| Formula | Symmetry | Case | Theory | Quadrupole coupling (Os) [mm/s] | Field gradient Vzz (Os) [×10²¹ V/m²] | Field gradient's asymmetry (Os) |
|---|---|---|---|---|---|---|
| Hg2OsCl8 | C2/m | Os-189 Mossbauer data | r²SCAN+rVV10 | 6.05 | 8.50 | 0.28 |